DFT results

[TASK] HfGeO₄(100) slab in P4̄2₁m, 11.6-Å-thick slab: ionization potential = 7.76 eV
[DFT (PBEsol)] Zr₂Rh₂Au(100) slab in P4/mbm, 11.0-Å-thick slab (remark: doubtful: the cells may differ in a second way, such as a distortion that only some of them made, so their differences needn't come from the stated change): surface energy = 1.98 J/m²